Simulation summary

- MgPtBi (F-43m, #216): r2SCANh calculated E_gap 0.0 eV